{"compound": "rhombohedral perovskite lanthanum chromium oxide", "system": "substitutional Sr impurity at the La site (Sr_{La}), 1-in-8 replacement", "method": "r²SCAN", "remark": "doubtful", "net spin magnetisation per cell [Bohr magnetons]": 0.000, "largest local spin magnetic moment μ_spin [Bohr magnetons]": 2.651}